Calculations on XeF2 adsorbed on the hydroxylated (0001) surface of wurtzite ZnO with 5.6 bridging OH per nm² (coverage 0.92 per nm², intact) with r2SCAN+rVV10 (remark: the slab has an unscreened polarization field; at best metastable, as a reacted form is lower in r2SCAN+rVV10) yield a shortest nonbonded Xe···Zn distance between adsorbate Xe and surface Zn of 3.68 angstrom and a largest adsorption-induced change in Xe-F bond length of 0.017 angstrom.